Calculated properties

At the r²SCAN level, orthorhombic intermetallic Ba3Pd3Sn2 [#62] shows a mean Bader charge (Ba) of 1.20 e, a mean Bader charge (Pd) of -1.05 e and a mean Bader charge (Sn) of -0.22 e.

At the r2SCAN+rVV10 level, monoclinic cesium lithium arsenide CsLiAs [#12] shows a mean Bader charge (Cs) of 0.64 e, a mean Bader charge (Li) of 0.86 e and a mean Bader charge (As) of -1.50 e.

According to r²SCAN, orthorhombic magnesium protactinium oxide MgPa2O6 [#58] has a mean Bader charge (Mg) of 1.77 e, a mean Bader charge (Pa) of 2.99 e and a mean Bader charge (O) of -1.29 e.

According to r²SCAN, monoclinic NaBi(CO3)2 [#15] has a mean Bader charge (Na) of 0.91 e, a mean Bader charge (Bi) of 2.09 e, a mean Bader charge (C) of 2.35 e and a mean Bader charge (O) of -1.28 e.

At the r2SCAN+U level, monoclinic calcium zirconium tungsten oxide Ca2ZrWO6 [#14] shows a mean Bader charge (Ca) of 1.60 e, a mean Bader charge (Zr) of 2.62 e, a mean Bader charge (W) of 2.49 e and a mean Bader charge (O) of -1.39 e.

According to r²SCAN, rhombohedral Li7N2At [#160] has a mean Bader charge (Li) of 0.86 e, a mean Bader charge (N) of -2.49 e and a mean Bader charge (At) of -1.01 e.

According to r²SCAN, monoclinic chromium arsenide Cr4As3 [#8] has a mean Bader charge (Cr) of 0.85 e and a mean Bader charge (As) of -1.14 e.

At the r2SCAN+rVV10 level, monoclinic AmO2(H2AsO4)2·H2O [#15] shows a mean Bader charge (Am) of 2.68 e, a mean Bader charge (H) of 0.65 e, a mean Bader charge (As) of 2.85 e and a mean Bader charge (O) of -1.12 e.

At the r²SCAN level, tetragonal strontium nickel platinum antimonide Sr2NiPt3Sb4 [#115] shows a mean Bader charge (Sr) of 1.44 e, a mean Bader charge (Ni) of -0.18 e, a mean Bader charge (Pt) of -1.14 e and a mean Bader charge (Sb) of 0.18 e.

At the r²SCAN level, monoclinic ordered Sc3AsSe0.5S1.5 [#12] shows a mean Bader charge (Sc) of 1.64 e, a mean Bader charge (As) of -1.79 e, a mean Bader charge (Se) of -1.44 e and a mean Bader charge (S) of -1.61 e.

At the r²SCAN level, HfNbMo14 [Cmmm] shows a mean Bader charge (Hf) of 1.16 e, a mean Bader charge (Nb) of 0.63 e and a mean Bader charge (Mo) of -0.13 e.

At the r²SCAN level, cubic sodium ytterbium iridium hydride NaYbIrH6 [#216] shows a mean Bader charge (Na) of 0.85 e, a mean Bader charge (Yb) of 1.56 e, a mean Bader charge (Ir) of -0.09 e and a mean Bader charge (H) of -0.39 e.

According to r²SCAN, monoclinic hafnium zirconium carbide HfZr2C2 [#15] has a mean Bader charge (Hf) of 1.42 e, a mean Bader charge (Zr) of 1.52 e and a mean Bader charge (C) of -2.23 e.

At the r2SCAN+rVV10 level, orthorhombic francium selenide Fr2Se3 [#36] shows a mean Bader charge (Fr) of 0.78 e and a mean Bader charge (Se) of -0.52 e.

At the r²SCAN level, tetragonal lanthanum copper zinc silicide LaCuZnSi2 [#119] shows a mean Bader charge (La) of 1.49 e, a mean Bader charge (Cu) of -0.26 e, a mean Bader charge (Zn) of 0.03 e and a mean Bader charge (Si) of -0.63 e.

According to r²SCAN, YIr2O6 [P-31m] has a mean Bader charge (Y) of 2.33 e, a mean Bader charge (Ir) of 1.92 e and a mean Bader charge (O) of -1.03 e.

At the r²SCAN level, trigonal hafnium indium nitride Hf6In2N [#164] shows a mean Bader charge (Hf) of 0.75 e, a mean Bader charge (In) of -1.25 e and a mean Bader charge (N) of -2.01 e.

At the r²SCAN level, tetragonal actinium americium boride AcAmB12 [#123] shows a mean Bader charge (Ac) of 1.93 e, a mean Bader charge (Am) of 1.52 e and a mean Bader charge (B) of -0.29 e.

According to r²SCAN, monoclinic yttrium zinc silicide Y2ZnSi [#11] has a mean Bader charge (Y) of 1.57 e, a mean Bader charge (Zn) of -1.31 e and a mean Bader charge (Si) of -1.82 e.

According to r2SCAN+rVV10, orthorhombic CsCe2CuSeS3 [#63] has a mean Bader charge (Cs) of 0.79 e, a mean Bader charge (Ce) of 1.83 e, a mean Bader charge (Cu) of 0.47 e, a mean Bader charge (Se) of -1.30 e and a mean Bader charge (S) of -1.21 e.

According to r²SCAN, orthorhombic zirconium ruthenium nitride Zr4RuN2 [#63] has a mean Bader charge (Zr) of 1.55 e, a mean Bader charge (Ru) of -2.34 e and a mean Bader charge (N) of -1.94 e.

According to r²SCAN, orthorhombic intermetallic Mg3Zr2In3 [#47] has a mean Bader charge (Mg) of 1.34 e, a mean Bader charge (Zr) of 0.37 e and a mean Bader charge (In) of -1.59 e.

At the r²SCAN level, Zr6AuIn [Pm-3] shows a mean Bader charge (Zr) of 0.66 e, a mean Bader charge (Au) of -2.35 e and a mean Bader charge (In) of -1.61 e.

According to r²SCAN, hexagonal tungsten ruthenium boride WRuB4 [#187] has a mean Bader charge (W) of 0.97 e, a mean Bader charge (Ru) of 0.20 e and a mean Bader charge (B) of -0.29 e.

At the r²SCAN level, monoclinic BaCrTeO6 [#5] shows a mean Bader charge (Ba) of 1.72 e, a mean Bader charge (Cr) of 2.07 e, a mean Bader charge (Te) of 3.38 e and a mean Bader charge (O) of -1.19 e.

At the r²SCAN level, Hf8In [I4/mmm] shows a mean Bader charge (Hf) of 0.19 e and a mean Bader charge (In) of -1.35 e.

At the r²SCAN level, ScTa6C3S6 [C2/m] shows a mean Bader charge (Sc) of 1.83 e, a mean Bader charge (Ta) of 1.84 e, a mean Bader charge (C) of -2.04 e and a mean Bader charge (S) of -1.13 e.

At the r2SCAN+rVV10 level, orthorhombic intermetallic CsK2GaBi2 [#72] shows a mean Bader charge (Cs) of 0.66 e, a mean Bader charge (K) of 0.75 e, a mean Bader charge (Ga) of 0.14 e and a mean Bader charge (Bi) of -1.14 e.

According to r²SCAN, Y6Ag2Zn [Immm] has a mean Bader charge (Y) of 1.03 e, a mean Bader charge (Ag) of -1.96 e and a mean Bader charge (Zn) of -2.27 e.

At the r²SCAN level, monoclinic potassium barium mercury fluoride K2BaHgF6 [#14] shows a mean Bader charge (K) of 0.89 e, a mean Bader charge (Ba) of 1.70 e, a mean Bader charge (Hg) of 1.31 e and a mean Bader charge (F) of -0.80 e.

At the r²SCAN level, hexagonal intermetallic CaPt2Cu3 [#191] shows a mean Bader charge (Ca) of 1.43 e, a mean Bader charge (Pt) of -0.83 e and a mean Bader charge (Cu) of 0.08 e.

At the r2SCAN+rVV10 level, monoclinic lanthanum yttrium arsenide LaY4As5 [#12] shows a mean Bader charge (La) of 1.65 e, a mean Bader charge (Y) of 1.83 e and a mean Bader charge (As) of -1.79 e.